First-principles data

| compound | case | functional | remark | minimum cobalt–silicon separation r$_{min}$ [Å] | spring constant for stretching between cobalt and the closest silicon atom [eV/Å²] | distance from Co to each of its 2nd to 4th closest Si neighbours [Å] | Co–Si stretching force constant for the 2nd to 4th nearest Si atoms [eV/Å²] |
|---|---|---|---|---|---|---|---|
| zinc blende GeSi | point defect Co$_{Ge}$, ordered model, charge q = 0, spin moment 1 μ$_B$ | PBEsol | rough, as its electronic state depends on the k-points | 2.21 | 8.8 | 2.22 | 7.9 |